{"compound": "SnZrSr2O6", "space_group": "P4/mbm", "method": "LAK", "remark": "doubtful: it includes the strain energy of another functional's geometry", "total energy with respect to the I4/m-ordered phase [meV/atom]": 9.782}
{"compound": "NbRuPb2O6", "space_group": "P4/mbm", "method": "LDA", "remark": "doubtful: it includes the strain energy of another functional's geometry", "total energy with respect to the I4/m-ordered phase [meV/atom]": 13.79}